Task: estimate the HSE06 at r2SCAN's lattice result for the N(O)-Si(Al) complex in corundum (Al2O3) (charge state +1, C1 symmetry).
Answer: average distance between the defect Si atom and 3 neighboring O atoms 1.790 Å and length of the defect's N-Si bond 1.795 Å